Calculated properties

CaLiPb in I4/mmm was studied in r²SCAN, where its E_form equals -0.49 eV/atom.
Within r²SCAN, HfV2S4Se2 in P-3m1 (remark: doubtful: it includes the strain energy of another functional's geometry) is found to have an E_form of -1.19 eV/atom.
MgLaAgSiGe in C2221 was studied in PBEsol, where its E_form equals -0.54 eV/atom.
Pd9In2Sn in P-3m1 was studied in PBEsol, where its E_form equals -0.48 eV/atom.
Within r²SCAN, Sr2SbSnAs in P21/m is found to have an E_form of -0.95 eV/atom.
Within SCAN+rVV10, Sc2IrCu in Fm-3m is found to have an E_form of -0.83 eV/atom.
TlSbTe2 in R3m was studied in r2SCAN+rVV10, where its E_form equals -0.23 eV/atom.
Al2STe2 in Imm2 was studied in PBEsol, where its E_form equals -0.57 eV/atom.